Crystal & Space group & Case & Theory & Work function [eV] \\
\hline
MoNb₂Ti & Fm3̄m & (110) face, 6.8 Å film & HSE06 & 4.67 \\